Li–O pair in the 400 nm Ga₁₈In₁₈N₃₆ layer doped at 1×10¹⁷ cm⁻³
functional: VASP (HSE06 on PBE+U geometries)
level above the valence edge: 0.7201 eV
log10 of the SRH lifetime: -9.52 s
open-circuit voltage: 1.11 V

MgAl₂Te₄ (#166)
functional: rev-vdW-DF2
volume: 31.1 Å³ per atom